Computed values

With r²SCAN, we obtain for an O atom (neighbours Ga at 1.88 Å (which has 4 O), Ga at 1.90 Å (4 O), In at 2.12 Å (5 O); 2.72 Å from the defect) at an O vacancy (charge +1; the missing O was bonded to 2 In and 2 Ga; nearest metals In at 2.0 Å, Ga at 2.1 Å, Ga at 2.3 Å, In at 2.6 Å and Zn at 2.9 Å) in InGaZnO₄ with an amorphous structure (remark: not checked against measurements; a learned potential made the glass; it may ionize in a larger cell; this form is never the stable one in HSE06) an oxygen-17 isotropic hyperfine coupling (HFC) of -127 MHz, a ¹⁷O hyperfine tensor eigenvalue closest to zero of -114 MHz, a principal ¹⁷O hyperfine coupling constant of intermediate magnitude of -114 MHz and a largest-magnitude ¹⁷O A-tensor principal component of -153 MHz.